{"compound": "Mo3Se4", "space_group": "R-3", "method": "r2SCAN+rVV10", "modulus of rigidity (G) [GPa]": 21, "E-modulus [GPa]": 54}